| compound | symmetry | case | method | remark | result |
|---|---|---|---|---|---|
| ordered MgS0.25Se0.75 | Cm, #8 | 46% unlike-species pairs, Cm ordering | r²SCAN | doubtful: it includes the strain energy of another functional's geometry | formation energy -1.52 eV per atom |
| layered lithium chromium oxide | R-3m, #166 | - | MACE-MPA-0 (machine-learned potential) | not the ground state | lowest optical phonon at the zone centre (negative if imaginary) 152.4 cm⁻¹ |